At the PBEsol level, cubic Laves phase LaIr2 shows a lowest zone-centre optic mode frequency (negative when imaginary) of 57.20 cm-1.

At the optB86b-vdW level, CuAg2In [I4/mmm, #139] shows a formation energy per atom of 0.02 eV/atom.